At the optB88-vdW//rev-vdW-DF2 level, the reaction BH2N(C(CH3)(NCH3))(CH3)* → BHN(C(CH3)(NCH3))(CH3)* + H* on Rh(111) (remark: the same calculation in rev-vdW-DF2 missed its lab check; a lower, chelated state may have been missed) shows an activation barrier from the adsorbed reactant of 0.03 eV.